According to rev-vdW-DF2, CH2CHCCH/MoSi2(110) (tetragonal phase, Mo/Si-terminated) has a minimum bond length from adsorbed-species carbon to surface silicon of 1.85 angstrom, a minimum bond length from adsorbed-species carbon to surface molybdenum of 2.23 angstrom, a longest C-H bond length in the adsorbate of 1.10 angstrom and a r_max(C–C), adsorbate-internal bonds of 1.44 angstrom.

At the ωB97M-V//r2SCAN+rVV10 level, the reaction Mo(CO)6 → Mo(CO)5* + CO at a full inhibitor layer of HCOOH (bound by HCOOH + NH2* → CHO2* + NH3; 4.3 per nm²) on amorphous Si3N4 surface with 4.3 NH2 nm⁻² and 4.3 NH nm⁻² (1.16 nm² supercell) (remark: not checked against measurements; its edge-sharing tetrahedra may be unusually reactive; one patch of a glass that a learned potential made; the slab has a lower form) shows an adsorbed-product state energy with respect to the isolated reactants of 0.32 eV.